{"compound": "BaSr4O5", "space_group": "C2/m", "system": "(31-2) surface", "method": "DFT-r2SCAN", "surface energy [J/m²]": 0.6}
{"compound": "Al2SiTe", "space_group": "I-42d", "system": "(100) surface", "method": "r2SCAN+rVV10", "surface energy [J/m²]": 0.9}
{"compound": "monoclinic TeSe4I(001) slab", "space_group": "C2/m, #12", "method": "r2SCAN+rVV10", "surface energy [J/m²]": 0.1}
{"compound": "cubic Ti3Zn2O(310) slab", "space_group": "P4132, #213", "method": "r2SCAN+rVV10", "surface energy [J/m²]": 2.2}
{"compound": "stannite-type CuZn2InS4(110) slab", "method": "r2SCAN+rVV10", "surface energy [J/m²]": 0.7}
{"compound": "Ba6Y2Ga4O15", "space_group": "P2/c", "system": "(013) surface", "method": "DFT-r2SCAN", "surface energy [J/m²]": 1.0}
{"compound": "orthorhombic Y2Se3(010) slab", "space_group": "Fddd, #70", "method": "r2SCAN+rVV10", "surface energy [J/m²]": 0.6}
{"compound": "hexagonal Zn2Ti3O8(10-10) slab", "space_group": "P63mc, #186", "method": "DFT-r2SCAN", "surface energy [J/m²]": 1.2}
{"compound": "CaCu5-type LaCu5", "space_group": "P6/mmm", "system": "(11-21) surface", "method": "DFT-r2SCAN", "surface energy [J/m²]": 1.2}
{"compound": "orthorhombic Cu2SnSe2S(100) slab", "space_group": "Cmc21, #36", "method": "DFT-r2SCAN", "surface energy [J/m²]": 0.2}
{"compound": "Cd2ZnSe3", "space_group": "Imm2", "system": "(100) surface", "method": "DFT-r2SCAN", "surface energy [J/m²]": 0.4}
{"compound": "tetragonal La10Sn4O3(100) slab", "space_group": "I4/mmm, #139", "method": "DFT-r2SCAN", "surface energy [J/m²]": 0.8}
{"compound": "tetragonal Cd2SnGeP4(001) slab", "space_group": "I-4, #82", "method": "DFT-r2SCAN", "surface energy [J/m²]": 0.8}
{"compound": "Zr5In3C", "space_group": "P63/mcm", "system": "(11-22) surface", "method": "DFT-r2SCAN", "surface energy [J/m²]": 1.7}
{"compound": "monoclinic Ba2GeTe2Se2(11-2) slab", "space_group": "P21/m, #11", "method": "r2SCAN+rVV10", "surface energy [J/m²]": 0.4}
{"compound": "monoclinic Ra3Ga3N5(10-1) slab", "space_group": "C2/c, #15", "method": "DFT-r2SCAN", "remark": "may be polar", "surface energy [J/m²]": 0.8}
{"compound": "SrSnGeO5", "space_group": "C2/c", "system": "(100) surface", "method": "r2SCAN+rVV10", "surface energy [J/m²]": 0.9}
{"compound": "tetragonal RhCu8(301) slab", "space_group": "I4/mmm, #139", "method": "DFT-r2SCAN", "surface energy [J/m²]": 1.6}
{"compound": "tetragonal Cu6TaNbTe8(110) slab", "space_group": "P-4m2, #115", "method": "DFT-r2SCAN", "surface energy [J/m²]": 0.4}
{"compound": "Pt5InP", "space_group": "P4/mmm", "system": "(113) surface", "method": "DFT-r2SCAN", "surface energy [J/m²]": 1.5}
{"compound": "orthorhombic Mg2CdZn2Se5(110) slab", "space_group": "Imm2, #44", "method": "DFT-r2SCAN", "surface energy [J/m²]": 0.6}
{"compound": "monoclinic Hg2Cd2TeSe3(30-1) slab", "space_group": "C2, #5", "method": "r2SCAN+rVV10", "surface energy [J/m²]": 0.3}
{"compound": "orthorhombic YAgIn2(170) slab", "space_group": "Cmcm, #63", "method": "DFT-r2SCAN", "surface energy [J/m²]": 0.9}
{"compound": "tetragonal In4Te(501) slab", "space_group": "I4/m, #87", "method": "r2SCAN+rVV10", "surface energy [J/m²]": 0.3}
{"compound": "β-W(221) slab", "method": "DFT-r2SCAN", "surface energy [J/m²]": 3.9, "measured": "W (Im-3m): mean surface energy = 2.9 J/m² (crystal-vapor)"}
{"compound": "rhombohedral YO(10-14) slab", "space_group": "R-3m, #166", "method": "DFT-r2SCAN", "surface energy [J/m²]": 1.1}
{"compound": "tetragonal Ag2GaBS4(110) slab", "space_group": "I-4, #82", "method": "r2SCAN+rVV10", "surface energy [J/m²]": 0.9}
{"compound": "orthorhombic Cs2Te(011) slab", "space_group": "Pnma, #62", "method": "DFT-r2SCAN", "surface energy [J/m²]": 0.2}
{"compound": "orthorhombic Gd2(CN2)NBr(110) slab", "space_group": "Cmmm, #65", "method": "DFT-r2SCAN", "surface energy [J/m²]": 0.8}
{"compound": "cubic Ag2MoO4(310) slab", "method": "DFT-r2SCAN", "surface energy [J/m²]": 0.5}
{"compound": "zincblende InP(100) slab", "space_group": "F-43m, #216", "method": "DFT-r2SCAN", "surface energy [J/m²]": 1.0, "measured": "InP (F-43m): surface energy = 0.86 J/m² ((110) face, fracture surface energy)"}
{"compound": "CaCo2O4", "space_group": "Pnma", "system": "(101) surface, no spin", "method": "r2SCAN+U", "surface energy [J/m²]": 2.3}